DFT (r2SCAN) run on MnFe5PdNi3 [P4mm], Mo_Fe center (site 2 of 5), 10% Mo substitution finished: density of states within about 0.4 eV of the Fermi level = 0.701 states/eV per atom, spin polarisation near the Fermi level = -31.33 %, net spin moment of the cell = 36.32 μB, largest spin moment on one atom = 3.540 μB
DFT (PBEsol) run on Ta6WMo5 [Immm] finished: density of states within about 0.4 eV of the Fermi level = 0.724 states/eV per atom, shear modulus (Hill average) = 87.86 GPa, Young's modulus (Hill average) = 235.9 GPa, Poisson's ratio (Hill average) = 0.342, longitudinal speed of sound in a polycrystal = 4.976 km/s, transverse speed of sound in a polycrystal = 2.436 km/s
BEEF-vdW run on La2PdZnAs2O2 [P-4m2], Pd_As^0 center, periodic cell with 32 atoms finished: density of states within about 0.4 eV of the Fermi level = 0.380 states/eV per atom
DFT (PBEsol) run on Mg3Pt2PdGa3 [P31m], Va_Pt^0 center, periodic cell with 27 atoms finished: density of states within about 0.4 eV of the Fermi level = 0.340 states/eV per atom
DFT (r2SCAN) run on Y4Ni8AlGaGe6 [I-42m] finished: density of states within about 0.4 eV of the Fermi level = 0.572 states/eV per atom, energy of mixing from Y2Ni4GaGe3 and Y2Ni4AlGe3 in the P-4m2 structure = -0.410 meV/atom
DFT (PBEsol) run on CrTi3TaC5 [R3m] finished: density of states within about 0.4 eV of the Fermi level = 0.404 states/eV per atom, spin polarisation near the Fermi level = 28.88 %, largest spin moment on one atom = 1.203 μB
DFT (PBEsol) run on ZrTiGeSi3 [C222_1] finished: density of states within about 0.4 eV of the Fermi level = 0.375 states/eV per atom
mBEEF run on Sn5Ge5Si2 [Pm] finished: density of states within about 0.4 eV of the Fermi level = 0.045 states/eV per atom
DFT (PBEsol) run on manganese monoboride [I4_1/amd], Ti_Mn center, 1 in every 16 substituted finished: density of states within about 0.4 eV of the Fermi level = 0.720 states/eV per atom, spin polarisation near the Fermi level = 24.15 %, net spin moment of the cell = 20.75 μB, largest spin moment on one atom = 1.615 μB
MS1 run on La8Sb5S3 [R-3m] finished: density of states within about 0.4 eV of the Fermi level = 0.369 states/eV per atom
r2SCAN+SOC run on Nb5Pt [P-1] finished: density of states within about 0.4 eV of the Fermi level = 0.769 states/eV per atom
DFT (PBEsol) run on Pd3AuBi2Sb6 [R-3], P_Bi center, 1 in every 8 substituted finished: density of states within about 0.4 eV of the Fermi level = 0.400 states/eV per atom
hybrid DFT (HSE06) run on SrCa2Zn2 [P4/mbm], Cd_Zn center, 1 in every 12 substituted finished: density of states within about 0.4 eV of the Fermi level = 0.614 states/eV per atom
optPBE-vdW run on TaS2, Br substituting for S in a sheet, 1 in 24 finished: density of states within about 0.4 eV of the Fermi level = 0.350 states/eV per atom
DFT (PBEsol) run on LaY4Al5 [P4/mmm] finished: density of states within about 0.4 eV of the Fermi level = 0.452 states/eV per atom
DFT (r2SCAN) run on Pd3Ni5 [R-3m] finished: density of states within about 0.4 eV of the Fermi level = 0.903 states/eV per atom, spin polarisation near the Fermi level = -63.83 %, largest spin moment on one atom = 0.945 μB
WC run on Sc4CSe2S [Cmmm] finished: density of states within about 0.4 eV of the Fermi level = 0.369 states/eV per atom
DFT (PBEsol) run on Ti5Pt4Pd [P4/mmm], Pd_Pt^0 center (site 1 of 2), periodic cell with 40 atoms finished: density of states within about 0.4 eV of the Fermi level = 1.006 states/eV per atom
hybrid DFT (HSE06) run on titanium monosulphide [P-6m2] finished: density of states within about 0.4 eV of the Fermi level = 0.134 states/eV per atom
hybrid DFT (HSE06) run on fluorite-type gold dialuminide, Mg_Al center, 3.12% Mg substitution (remark: doubtful) finished: density of states within about 0.4 eV of the Fermi level = 0.307 states/eV per atom
DFT (r2SCAN) run on Co4Ga3Sn [R-3m], Si substituting for Sn, 1 in 4 (remark: doubtful) finished: density of states within about 0.4 eV of the Fermi level = 0.352 states/eV per atom, spin polarisation near the Fermi level = 17.46 %, net spin moment of the cell = 8.543 μB, largest spin moment on one atom = 0.938 μB
HSE03 run on Li4Ba3Bi4 [C2/m], Sb_Bi center (6-fold site), 1 in every 12 substituted finished: density of states within about 0.4 eV of the Fermi level = 0.134 states/eV per atom
DFT (PBEsol) run on TiRhCo2 [P4/mmm] finished: density of states within about 0.4 eV of the Fermi level = 1.286 states/eV per atom
r2SCAN+rVV10+SOC run on WMoNi2 [P4/mmm], Ta substituting for W, 1 in 8 finished: density of states within about 0.4 eV of the Fermi level = 0.881 states/eV per atom
rVV10 run on Ta2WMoSe8 [P1] finished: density of states within about 0.4 eV of the Fermi level = 0.544 states/eV per atom
DFT (LDA) run on W2Mo3N5 [P-6m2] finished: density of states within about 0.4 eV of the Fermi level = 0.587 states/eV per atom
HSEsol run on CaZr3N4 [P63/mmc], neutral Zr vacancy (site 2 of 2), 48-atom cell finished: density of states within about 0.4 eV of the Fermi level = 0.176 states/eV per atom
DFT (r2SCAN) run on Sc8C2Bi3Pb [Amm2] finished: density of states within about 0.4 eV of the Fermi level = 0.666 states/eV per atom, energy of mixing from Sc4CPb2 and Sc4CBi2 in the I4/mmm structure = -3.391 meV/atom
vdW-DF2 run on La2Pt3As [Fmmm], P substituting for As, 1 in 6 finished: density of states within about 0.4 eV of the Fermi level = 0.487 states/eV per atom
r2SCAN+SOC run on Ti4AuZnC2 [P-6m2], Si substituting for C, 1 in 8 finished: density of states within about 0.4 eV of the Fermi level = 0.653 states/eV per atom
OFR2 run on Y5Ir2In4 [Pbam] finished: density of states within about 0.4 eV of the Fermi level = 0.554 states/eV per atom
MS1 run on MgIrCu2 [P4/mmm], O_i^0 center, periodic cell with 32 atoms finished: density of states within about 0.4 eV of the Fermi level = 0.462 states/eV per atom